First-principles data

DFT (r2SCAN) run on amorphous InGaZnO4 of low density (4.75 g/cm³), In atom (neighbours O at 2.12, 2.15, 2.19 and 2.21 Å; H at 1.80 Å; nearest metal Ga at 3.31 Å; 1.8 Å from the defect) at an O vacancy holding one H (charge +1; as H on metal; the missing O was bonded to 1 In and 2 Ga; nearest metals In at 2.0 Å, Ga at 2.7 Å, Ga at 2.9 Å, Zn at 3.2 Å and Zn at 3.3 Å) (remark: such values missed their lab check, which had only other elements; a learned potential made the glass; includes a lasting rearrangement of the glass) finished: ¹¹⁵In nuclear quadrupole coupling constant (C_Q) = 289 MHz, electric-field-gradient (EFG) asymmetry η = 0.83